DFT results

| formula | space group | method | absorption of a small sphere in water (400 to 700 nm) [μm²/μm³] | absorption of a small sphere in water (700 to 1350 nm) [μm²/μm³] |
|---|---|---|---|---|
| tetragonal SrSc4Au5 | P4/mmm | r²SCAN | 27 | 8.8 |